{"compound": "rutile TiO2", "system": "copper interstitial, each chemical potential set to the energy per atom of the pure element", "method": "r²SCAN with HSE06 band edges", "remark": "a lower state may be missing; not checked against measurements", "formation energy with Fermi level in mid gap [eV]": 0.57, "most stable charge with Fermi level in mid gap [e]": 2}
{"compound": "tetragonal ZrO2", "system": "zirconium-site yttrium, each chemical potential set to the energy per atom of the pure element", "method": "r²SCAN with HSE06 band edges", "remark": "not checked against measurements", "formation energy with Fermi level in mid gap [eV]": 0.59, "most stable charge with Fermi level in mid gap [e]": -1}